{"compound": "Yb-substituted polar orthorhombic Hf0.5Zr0.5O2 with Yb on 6.25% of cation sites and 1.56% of the O sites vacant to compensate it", "system": "0 GPa, Hf15Zr15Yb2O63 quasirandom supercell, single configuration", "method": "r²SCAN+rVV10", "average transverse effective charge Z*T of Yb [e]": 3.88, "average transverse effective charge Z*T of Hf [e]": 5.21, "average transverse effective charge Z*T of Zr [e]": 5.29, "average transverse effective charge Z*T of O [e]": -2.63}
{"compound": "Yb-substituted polar orthorhombic HfO2 with Yb on 18.8% of cation sites and 4.69% of the O sites vacant to compensate it", "system": "0 GPa, Hf26Yb6O61 quasirandom supercell, single configuration", "method": "r²SCAN+rVV10", "remark": "the polar phase is strongly distorted; a more distorted form of the stress-free polar phase is lower", "average transverse effective charge Z*T of Yb [e]": 3.84, "average transverse effective charge Z*T of Hf [e]": 5.10, "average transverse effective charge Z*T of O [e]": -2.55}